Task: estimate the HSE06 result for Ca₄Bi₆O₁₃ (space group Amm2, #38).
Answer: V/N 16.4 Å3/atom

Task: estimate the r2SCAN result for Ti₃Co₄Ga (space group P4/mmm, #123).
Answer: net magnetic moment μ 0.37 Bohr magnetons per atom

Q: What does r2SCAN give for Sr₄BiV₆WO₂₂ (space group P1, #1) (remark: the magnetic order is undecided)?
A: The maximum on-site magnetic moment is 0.67 μB, the magnetic polarization J is 0.07 T and the energy of the lowest non-ferromagnetic order relative to the ferromagnetic state is 0.0 meV per magnetic atom.

Q: What does r2SCAN give for a neutral Zn vacancy in LiIr2Zn4 (space group I4/mmm) (Zn-rich)?
A: The ΔEf is 0.17 eV.